h-boron nitride (P6_3/mmc), nitrogen monovacancy (V_N) by DFT-HSE06 -> transition level above valence band (+1/0) 3.35 eV, transition level below conduction band (+1/0) 2.20 eV, transition level above valence band (0/-1) 4.28 eV, transition level below conduction band (0/-1) 1.27 eV
KZn2(BO3)Cl2 (R32), S on Cl's site by r2SCAN with HSE06 band edges (remark: further charges may be stable) -> transition level above valence band (0/-1) 2.94 eV, transition level below conduction band (0/-1) 2.65 eV
Ag2Ta4O11 (R-3c), fluorine-on-oxygen substitution (F_O), at (0.03, 0.28, 0.53), Wyckoff 36f by r2SCAN with HSE06 band edges (remark: further charges may be stable) -> transition level above valence band (+1/0) 4.13 eV, transition level below conduction band (+1/0) 0.00 eV
M-LiTa3O8, tungsten-on-tantalum substitution (W_Ta), Wyckoff 4e, x = 0, y = 0.67, z = 0.25 by DD-RSH-CAM -> transition level above valence band (+1/0) 4.08 eV, transition level below conduction band (+1/0) 2.14 eV, transition level above valence band (0/-1) 4.51 eV, transition level below conduction band (0/-1) 1.70 eV, transition level above valence band (-1/-2) 5.14 eV, transition level below conduction band (-1/-2) 1.07 eV
GaAl3P4 (P-43m), interstitial hydrogen (H_i) by DFT-HSE06 -> transition level above valence band (+1/-1) 1.35 eV, transition level below conduction band (+1/-1) 0.96 eV
Mg2GaPN4 (Pmn2_1), dysprosium-on-magnesium substitution (Dy_Mg) by r2SCAN with HSE06 band edges (remark: further charges may be stable; 4f levels left out) -> transition level above valence band (+1/-1) 3.57 eV, transition level below conduction band (+1/-1) 0.48 eV
HfZrO4 (hafnium zirconate) (Pc), lanthanum–vacancy complex (La_Zr–V_O), chemically ordered alloy by DFT-r2SCAN -> transition level above valence band (+2/+1) -0.20 eV, transition level above valence band (+1/0) 3.15 eV, transition level above valence band (0/-1) 3.80 eV, transition level above valence band (-1/-3) 4.39 eV
Mg3ZnO4 (Pm-3m), chlorine-on-oxygen substitution (Cl_O), 3d position, fractional coordinates 0.5, 0, 0 by DFT-HSE06 -> transition level above valence band (+1/0) 4.17 eV, transition level below conduction band (+1/0) 0.03 eV
TiO2-II (Pbcn), Al on Ti's site by r2SCAN with HSE06 band edges -> transition level above valence band (0/-1) 0.69 eV, transition level below conduction band (0/-1) 3.50 eV
Ca5SeS4 (C2/m), Mn on Ca's site, site 4i at 0.4 0 0.6 by r2SCAN with HSE06 band edges -> transition level above valence band (+2/+1) 0.10 eV, transition level below conduction band (+2/+1) 3.13 eV, transition level above valence band (+1/0) 0.59 eV, transition level below conduction band (+1/0) 2.64 eV
CuScSb2S5 (Cmc2_1), scandium monovacancy (V_Sc) by DFT-HSE06 -> transition level above valence band (+1/-1) 0.23 eV, transition level below conduction band (+1/-1) 1.35 eV, transition level above valence band (-1/-3) 0.62 eV, transition level below conduction band (-1/-3) 0.96 eV
benitoite-type KMgP3O9, antisite magnesium on the potassium sublattice (Mg_K) by DFT-HSE06 -> transition level above valence band (+1/0) 5.65 eV, transition level below conduction band (+1/0) 1.36 eV, transition level above valence band (0/-1) 6.15 eV, transition level below conduction band (0/-1) 0.87 eV
SrTiO3 (strontium titanium trioxide) (Imma), niobium-on-titanium substitution (Nb_Ti) by DD-RSH-CAM (remark: By its imaginary polar vibration the perfect crystal would distort at 0 K, and these numbers are for the undistorted form) -> transition level above valence band (+1/0) 4.31 eV, transition level below conduction band (+1/0) 0.00 eV
Ba5Ta4O15 (P-3m1), potassium-on-barium substitution (K_Ba), 1a site at (0, 0, 0) by r2SCAN with HSE06 band edges (remark: further charges may be stable) -> transition level above valence band (0/-1) 0.83 eV, transition level below conduction band (0/-1) 3.69 eV
molybdenite (moly disulfide) (P6_3/mmc), oxygen–vacancy complex (O_S–V_Mo) by DFT-r2SCAN -> transition level above valence band (0/-1) -0.03 eV, transition level above valence band (-1/-2) 0.49 eV
AgCuInGaTe4 (I-4), fluorine-on-tellurium substitution (F_Te) by DFT-HSE06 -> transition level above valence band (+1/-1) 0.64 eV, transition level below conduction band (+1/-1) 0.47 eV